Computed values

We ran HISS on Cu3Ir4Ge2 (space group P-3m1) and found that its DOS within ~0.2 eV of EF is 0.325 states/eV per atom.
We ran PBEsol on cubic lead difluoride and found that its VRH Poisson's ratio is 0.359, its aggregate compressional wave velocity VP is 3.710 km/s, its transverse sound velocity vt of the polycrystalline aggregate is 1.739 km/s and its Debye temperature from elastic constants is 226.5 K. Measurements on it find a Poisson's ratio of 0.333 (fluorite, 300 K, Hill average of single-crystal elastic constants, ultrasonic pulse), a longitudinal speed of sound of 3.431 km/s (fluorite, single crystal, 300 K, Hill average of single-crystal constants, ultrasonic pulse), a transverse speed of sound of 1.717 km/s (fluorite, single crystal, 300 K, Hill average of single-crystal constants, ultrasonic pulse) and a Debye temperature of 230 K (fluorite, low-temperature limit).